We ran HSE on a neutral La_i center in Pt2YLa2 in P4/mbm (pure-element reservoirs, 30-atom supercell) (remark: doubtful: it includes the strain energy of another functional's geometry) and found that its defect formation energy is 3.30 eV. We ran r²SCAN on WIn3O3F3 in R3 and found that its average volume per atom is 17.4 Å³/atom.